Simulation summary

When AlIr₆Zn₅ [Immm] (+1% uniaxial strain along [100]) is calculated with SevenNet-0 (machine-learned potential), the volume per atom is 14 Å^3/atom.

We ran SG4 on SnHgSTe [I4̄m2] and found that its volume per atom is 25 Å^3/atom.